First-principles data

r²SCAN ΔSCF gives a Ga atom (neighbours O at 1.81, 1.81 and 1.85 Å; H at 1.65 Å; nearest metal In at 2.95 Å; 1.65 Å from the defect) at an O vacancy holding one H (charge -1; as H on metal; the missing O was bonded to 2 In and 1 Ga; nearest metals Ga at 1.9 Å, In at 2.0 Å, In at 3.1 Å, Zn at 3.1 Å and In at 3.8 Å) in InGaZnO4 in a low-density amorphous state at 4.75 g/cm³ (remark: not checked against measurements; a learned potential made the glass; it may ionize in a larger cell; metals trap two of the electrons, and in HSE06 such forms are almost never as stable as charge +1; without the cell's charged background, about 0.2 eV higher per unit of positive charge) a Ga 2p core-level binding energy shift relative to the Ga average in the defect-free film of 0.20 eV.

rev-vdW-DF2 gives the band of the Ge-S stretch of SH bonded to Ge (mixed with the motion of the slab's own bonds; 4 modes per cell) on Ge(100)-(2×1), with one SH and one H on each dimer, and every SH on the same side of the row (1.3 nm² cell) (remark: not checked against measurements) a surface-normal component of the infrared intensity per cell of 18 km/mol.